Computed values

r2SCAN+rVV10 run on hydroxylated α-cristobalite SiO₂(101) (single silanols, 4.9 OH/nm²), band of the symmetric Ge-O stretch of OH bonded to Ge (one mode per cell) at the reacting site before the step Ge-O-H* + HfCl4 → Ge-O-HfCl3* + HCl (earlier: GeCl4 binds at O-H and loses Cl as HCl, then H2O replaces the grafted group's Cl with OH, releasing HCl (three times)), computational cell 1.6 nm² in area (remark: such values missed their lab check in r2SCAN+rVV10; less sure, as it couples to atoms that were held) finished: harmonic wavenumber = 705 cm-1, harmonic wavenumber with D in place of H = 688 cm-1